compound & space group & method & DOS within ~0.2 eV of E$_{F}$ [states/eV per atom] & Voigt–Reuss–Hill shear modulus [GPa] & polycrystalline Young's modulus (Hill) [GPa] & elastic constant C$_{11}$ [GPa] & elastic constant C$_{12}$ [GPa] & elastic constant C$_{13}$ [GPa] \\
\hline
Ti6Si2P & P-62m & DFT-PBEsol & 0.403 & 93.21 & 233.6 & 289.7 & 97.42 & 107.0 \\